When TiBr2Cl (space group Amm2) (+1% biaxial strain in the (100) plane) is calculated with r²SCAN+D3(BJ), the strain energy is 0.107 meV per atom and the direction-averaged in-plane stress σip (positive for tension) is 0.269 GPa. We ran r2SCAN on YLa7O12 (space group Pm) (+1.6% biaxial strain in the (001) plane) and found that its strain energy is 4.703 meV per atom and its direction-averaged in-plane stress σip (positive for tension) is 3.165 GPa. We ran PET-OMat-S (machine-learned potential) on Pt3Co7Fe2 (space group Cm) (-3% biaxial strain in the (001) plane, other dimensions held) and found that its strain energy is 20.06 meV per atom and its direction-averaged in-plane stress σip (positive for tension) is -9.354 GPa. We ran MACE-MPA-0 (machine-learned potential) on Al3AuIn3Ge2 (space group P-62m) (-2.4% biaxial strain in the (10-10) plane) and found that its strain energy is 3.476 meV per atom and its direction-averaged in-plane stress σip (positive for tension) is -1.098 GPa. We ran r2SCAN on ZrGeO4 (space group I41/a) (-0.5% biaxial strain in the (001) plane) and found that its strain energy is 0.904 meV per atom and its direction-averaged in-plane stress σip (positive for tension) is -2.406 GPa. We ran PBEsol on TiFe4In (space group F-43m) (+2.4% biaxial strain in the (111) plane) (remark: doubtful) and found that its strain energy is 14.37 meV per atom and its direction-averaged in-plane stress σip (positive for tension) is 7.289 GPa. We ran PET-OMat-S (machine-learned potential) on WHfO5 (space group Pm) (+2% biaxial strain in the (001) plane) and found that its strain energy is 13.32 meV per atom and its direction-averaged in-plane stress σip (positive for tension) is 7.769 GPa. We ran r2SCAN on Sc2GaN3 (space group Cmcm) (+3% biaxial strain in the (100) plane, other dimensions held) (remark: doubtful: two programs disagree under PBEsol) and found that its strain energy is 25.62 meV per atom. When MoTa4Zr (space group Amm2) (-3% biaxial strain in the (010) plane) is calculated with CHGNet 0.3.0 (machine-learned potential), the strain energy is 11.66 meV per atom and the direction-averaged in-plane stress σip (positive for tension) is -3.055 GPa. We ran LDA on MgZrF6 (space group P4/mmm) (+2.4% biaxial strain in the (001) plane) and found that its strain energy is 15.17 meV per atom and its direction-averaged in-plane stress σip (positive for tension) is 5.936 GPa. When GaIn7Se4S4 (space group P3m1) (-0.75% uniaxial strain along [0001]) is calculated with PET-OMat-S+D3(BJ) (machine-learned potential), the strain energy is 0.168 meV per atom and the uniaxial tensile stress (negative in compression) is -0.280 GPa. We ran PET-OMAD-S (machine-learned potential) on rhombohedral KNbO3 (space group R3m) (-1.5% biaxial strain in the (11-20) plane) and found that its strain energy is 4.471 meV per atom and its direction-averaged in-plane stress σip (positive for tension) is -3.896 GPa. When AgCo4Ti5 (space group P4/mmm) (+0.5% uniaxial strain along [110]) is calculated with EAM (force field) (remark: doubtful: it relaxed to a cell whose proportions differ from the given one's by over 8%), the strain energy is 0.069 meV per atom and the uniaxial tensile stress (negative in compression) is 0.298 GPa. We ran rMS-RPBEl on CuAu-type copper indium disulfide (-0.8% biaxial strain in the (001) plane) and found that its strain energy is 0.802 meV per atom and its direction-averaged in-plane stress σip (positive for tension) is -0.801 GPa. We ran EAM (force field) on Pt7Co (space group I4/mmm) (+1.6% biaxial strain in the (001) plane, other dimensions held) and found that its strain energy is 13.71 meV per atom and its direction-averaged in-plane stress σip (positive for tension) is 9.059 GPa. We ran CHGNet 0.3.0 (machine-learned potential) on nickeline (nickel monoarsenide) (space group P63/mmc) (+2.25% biaxial strain in the (0001) plane, other dimensions held) and found that its strain energy is 11.10 meV per atom and its direction-averaged in-plane stress σip (positive for tension) is 4.491 GPa.